DFT results

rev-vdW-DF2 gives SiO on the (111) surface of molybdenum a shortest bond from adsorbate O to surface Mo of 1.96 Å, a shortest bond from adsorbate Si to surface Mo of 2.56 Å and a O-Si bond length within the adsorbate of 1.70 Å.

rev-vdW-DF2 gives CH3NC(CH3)NCH2 on the (0001) surface of ruthenium a shortest bond from adsorbate C to surface Ru of 2.15 Å, a shortest bond from adsorbate N to surface Ru of 2.11 Å, a longest C-N bond length within the adsorbate of 1.46 Å and a C-C bond length within the adsorbate of 1.50 Å.

r2SCAN gives a Ga atom (bonded to 5 O; 3.22 Å from the defect) at an O vacancy holding two H (charge +2; as one H on metal and a hydroxyl; the missing O was bonded to 3 Ga; nearest metals Ga at 1.8 Å, Ga at 1.9 Å, Ga at 2.2 Å, Ga at 2.8 Å and Ga at 2.9 Å) in amorphous-phase Ga2O3 (remark: such values missed their lab check; a learned potential made the glass) a quadrupole coupling C_Q of ⁷¹Ga of -8.1 MHz and a field-gradient asymmetry η of 0.58.

r2SCAN-D4//ωB97X-D3(BJ) predicts that SnCl4 + SiH3 → SnCl3 + SiH3Cl (abstraction, gas phase) has a reaction enthalpy at 298 K of -108.4 kJ/mol.

ωB97M-V//r2SCAN+rVV10 gives the reaction O-H* + O-GaMe2* → (O)2GaMe* + CH4 (later ligand exchange; following O-H* + GaMe3 → O-GaMe2* + CH4; the grafted Ga is bonded to one O and one OH of the surface) on a-SiO2 surface, OH coverage 4.1 nm⁻² (slab model with a 1.45 nm² lateral cell) (remark: r2SCAN+rVV10 missed its lab check on barriers; one patch of a glass that a learned potential made) an activation barrier of 1.42 eV and a reverse barrier (from the adsorbed products) of 1.62 eV.

detailed balance with unit sticking on rev-vdW-DF2 gives SiF4 on the Si-terminated (10-12) surface of TaSi2 (remark: this method missed its lab check on binding energies) a log10 of the desorption rate constant in s⁻¹ (200 °C) of 12.9, a log10 of the desorption rate constant in s⁻¹ (300 °C) of 13.1 and a log10 of the desorption rate constant in s⁻¹ (400 °C) of 13.3.

HSE06 ΔSCF on r2SCAN geometries gives a C–vacancy defect pair (C_Si–V_N) in beta-silicon nitride (charge +3, on the N site with 3 Si at 1.73 Å, atom: Si with 3 N at 1.65 to 1.66 Å, 2.4 Å from the defect) (remark: such values missed their lab check; the frozen core may make Si's shifts 10 to 20% too large) a core-level Si 2p binding-energy shift (relative to the perfect crystal) of 2.18 eV.

PBEsol on r2SCAN geometries predicts that interstitial H (2.4 Å into the amorphous HfO2 from the electrode's outer plane; nearest its centre are H at 0.0 Å, O at 1.0 Å and O at 2.5 Å) in a stack of TiN(001)/amorphous HfO2/TiN(001) with an excess of 5.2 O atoms nm⁻² (remark: atoms' shifts narrowly missed their lab check; one small model of the interface; the stack has a lower, rebuilt form) has an initial-state O 1s binding-energy shift caused by the defect (one atom 1.0 Å from the defect's centre) of 0.57 eV, an initial-state O 1s binding-energy shift caused by the defect (mean over 2 atoms 2.5 Å from the defect's centre) of 0.06 eV, an initial-state Ti 2p binding-energy shift caused by the defect (one atom 2.5 Å from the defect's centre) of 0.52 eV, an initial-state O 1s binding-energy shift caused by the defect (one atom 2.6 Å from the defect's centre) of 0.07 eV, an initial-state O 1s binding-energy shift caused by the defect (one atom 2.7 Å from the defect's centre) of 0.07 eV and an initial-state N 1s binding-energy shift caused by the defect (one atom 2.8 Å from the defect's centre) of 0.10 eV.

binary-encounter-Bethe (BEB) theory on Hartree-Fock orbitals with an ωB97M-V threshold predicts that gaseous THF (name: tetrahydrofuran) (remark: not checked against measurements) has an electron energy at the peak of the ionization cross section of 81 eV.

PBE0-D3(BJ)//ωB97X-D3(BJ) predicts that the gas-phase dissociative electron attachment e⁻ + BCl3(PMe3) → BCl2(PMe3)⁻ + Cl (remark: not checked against measurements) has a thermochemical threshold energy at 0 K of 4.45 eV.

optB88-vdW//rev-vdW-DF2 gives SiH3N(C(CH3)(NCH3))(CH3) adsorbed on Si-terminated IrSi(011) (axes b < a < c) (remark: the same calculation in rev-vdW-DF2 missed its lab check on binding energies; some starts fell apart, so it may be short-lived) a harmonic free energy of adsorption at 10 Pa (200 °C) of -0.33 eV, a harmonic free energy of adsorption at 10 Pa (300 °C) of -0.04 eV and a harmonic free energy of adsorption at 10 Pa (400 °C) of 0.26 eV.

r2SCAN+rVV10 predicts that acetylacetone (enol) adsorbed on bare β-Mo2N(001) (undissociated, 0.69 molecules/nm²) (remark: the surface is metastable, as it has a lower form) has a net Bader charge on the adsorbate of -1.18 e and a work function change on adsorption of -0.08 eV.

PBEsol ΔSCF on r2SCAN+rVV10 geometries gives a Si atom (in C3H9Si; bonded to 3 C, and to Si of the surface) of the adsorbed product of the step Si-H* + SiMe3(NMe2) → Si-SiMe3* + HNMe2 on fully H-covered Si(111) (one terminal H per top Si) (adsorbate coverage of 0.87 per nm²) (remark: not checked against measurements; the product may have lower forms) a core-level Si 2p3/2 binding-energy shift (relative to Si bonded to N and 3 C in gaseous SiMe3(NMe2)) of -1.26 eV.

PBEsol + Boltzmann transport with a constant mean free path predicts that orthorhombic NbPdSi (Pnma) (r2SCAN-relaxed structure, b < a < c) (remark: not checked against measurements) has a transverse orbital magnetoresistance Δρ/ρ (averaged over three axes, with field times mean free path at 100 T nm) of 2.6 %, a transverse orbital magnetoresistance Δρ/ρ (averaged over three axes, with field times mean free path at 1000 T nm) of 65 %, a longitudinal orbital magnetoresistance Δρ/ρ (averaged over three axes, with field times mean free path at 100 T nm) of 1.6 % and a longitudinal orbital magnetoresistance Δρ/ρ (averaged over three axes, with field times mean free path at 1000 T nm) of 28 %.

HSE06 + Boltzmann transport with a constant mean free path gives hexagonal LuPtAs (P63/mmc) (r2SCAN-optimized geometry) (remark: the same calculation in r2SCAN missed its lab check; so anisotropic that a polycrystal's value can lie far from the mean) an apparent carrier density from the size of the mean Hall coefficient at 295 K of 1.61 ×10²² cm⁻³ and a Hall mobility at 295 K per nm of mean free path of 1.31 cm²/(V s).

ωB97X-D3(BJ) gives gaseous AsO(OH)⁻ (doublet, anion of: hydroxooxoarsenic) a harmonic wavenumber (mode 1 of 6 in ascending order) of 274 cm-1, a harmonic wavenumber (mode 2 of 6 in ascending order) of 320 cm-1, a harmonic wavenumber (mode 3 of 6 in ascending order) of 556 cm-1, a harmonic wavenumber (mode 4 of 6 in ascending order) of 885 cm-1, a harmonic wavenumber (mode 5 of 6 in ascending order) of 961 cm-1 and a harmonic wavenumber (mode 6 of 6 in ascending order) of 3820 cm-1.